crystal, space group, system, functional, electronic density of states near the Fermi level (within about 0.4 eV) [states/eV per atom]
Y3RhGa3Si2, P31m, "neutral Y interstitial, 27-atom cell", vdW-DF3-opt1, 0.406
La₄AgAl, "P4/mmm, #123", "point defect Al(La)⁰ (next to 4 Ag, 1 Al and 9 La), cell size N_atoms = 24", BEEF-vdW, 1.222
Ta4Nb2TiC7, Cm, "neutral Nb vacancy (site 1 of 2), 42-atom cell", r2SCAN-L, 0.290
Y₉Al₃N₂, "P3̄m1, #164", "point defect Va(Y)⁰ (13-fold site), cell size N_atoms = 28", HSE06, 0.515